Calculated properties

| Formula | Symmetry | Case | Method | Remark | Result |
|---|---|---|---|---|---|
| gallium mononitride | - | ($\mathrm{As_{N}}$ + $\mathrm{H_{i}}$) complex, charge state -1 | DFT-r2SCAN | such values missed their lab check | initial-state N 1s core-level binding energy shift relative to the pristine crystal for an atom 2.0 Å from the defect center -0.71 eV; N 1s binding-energy shift from the defect-free crystal in the initial-state approximation (average of 2 atoms 2.1 Å from the defect center) -0.89 eV; initial-state N 1s core-level binding-energy shift relative to the perfect crystal (single atom 3.7 Å from the defect center, lower value of the 2 inequivalent sites at that distance) -0.62 eV; initial-state N 1s core-level binding energy shift relative to the pristine crystal, averaged over 2 atoms at 3.7 Å from the defect center (higher value of 2 inequivalent site types at that distance) -0.47 eV |
| β-trisilicon tetranitride | - | $\mathrm{N_{i}}$, defect charge -1, N site with CN = 3, host d(N–Si) = 1.73–1.74 Å | DFT-r2SCAN | such values missed their lab check | initial-state N 1s core-level binding energy shift relative to the pristine crystal for an atom 2.8 Å from the defect center -0.63 eV; initial-state N 1s core-level binding energy shift relative to the pristine crystal for an atom 3.0 Å from the defect center -0.35 eV; initial-state N 1s core-level binding energy shift relative to the pristine crystal for an atom 3.2 Å from the defect center -0.37 eV; initial-state N 1s core-level binding energy shift relative to the pristine crystal for an atom 3.5 Å from the defect center -0.92 eV; initial-state N 1s core-level binding energy shift relative to the pristine crystal for an atom 4.0 Å from the defect center -0.76 eV |
| Si2N2O | Cmc21 | Sn on Si's site, charge 0 | DFT-r2SCAN | such values missed their lab check | initial-state N 1s core-level binding energy shift relative to the pristine crystal for an atom 5.0 Å from the defect center 0.11 eV |
| aluminium nitride | - | ($\mathrm{Ge_{Al}}$ + $\mathrm{O_{N}}$) complex, charge state 0 | DFT-r2SCAN | such values missed their lab check | initial-state N 1s core-level binding energy shift relative to the pristine crystal for an atom 3.6 Å from the defect center -0.26 eV; initial-state N 1s core-level binding energy shift relative to the pristine crystal for an atom 3.7 Å from the defect center -0.26 eV |